HISS predicts that Mn substituting for Ni in Fe2NiZnN (P4/mmm) (16.7% Mn) has a density of electronic states g(E) within roughly 0.4 eV on either side of the Fermi level of 0.178 states/eV per atom, a spin polarization P close to the Fermi level of -11.75 %, a total magnetic moment per cell of 36.9 μB and a largest atomic spin magnetic moment of 3.854 μB.

HSE12s gives S substituting for Te in BeCu2SnTe4 (I-4) (1 in 16) a calculated largest E_g near the Fermi energy of 1.021 eV and a calculated E_LUMO − E_HOMO of 1.021 eV.

AM05 gives a Li atom occupying a Pd lattice site (site 1 of 2) in alpha-NbPd3 (16.7% Li-doped) a density of electronic states g(E) within roughly 0.4 eV on either side of the Fermi level of 0.621 states/eV per atom.

PET-OMat-S (machine-learned potential) predicts that the (100) surface of Y4ScAs5 (I4/m) (9.0 Å film) has a surface energy σ of 0.91 J/m^2.

PBEsol predicts that the (110) surface of Pd2In (C2/m) (11.1 Å film) has a work function of 4.45 eV.

N12 gives a (110)-cut slab of Pd2Au8Ag (~8 Å thick, indexed on the ordered crystal's axes) a work function of 4.71 eV.

HSE06 predicts that the (100) surface of MgLa2Y (I-4m2) (12.3 Å film) (remark: doubtful: it includes the strain energy of another functional's geometry) has a surface energy σ of 0.76 J/m^2.

WC gives the neutral Pd vacancy in Y2PdGa (Fm-3m, No. 225) (32-atom host supercell) a density of electronic states g(E) within roughly 0.4 eV on either side of the Fermi level of 0.707 states/eV per atom.

HSE06 predicts that Ba7YAu2Ga2 (Cm) (middle pair) has a density of electronic states g(E) within roughly 0.4 eV on either side of the Fermi level of 0.758 states/eV per atom.

r2SCAN gives ScIn2Ga2N5 (Cm, No. 8) an a-axis length of 11.11 Å, a b lattice parameter of 3.363 Å and a c lattice constant of 8.300 Å.

r²SCAN+rVV10 predicts that the (100) facet of LaFe2PN (Cmcm, No. 63) (thickness t = 7.5 Å) has a density of electronic states g(E) within roughly 0.2 eV on either side of the Fermi level of 0.819 states/eV per atom.

r2SCAN gives the neutral Ti vacancy (next to 2 Cu, 8 Ti and 2 Zn) in Ti6CuZn (P4/mmm, No. 123) (32-atom host supercell) an average outward movement of the atoms coordinating the defect site of -0.047 Å and a maximum atomic displacement in the host lattice of 0.379 Å.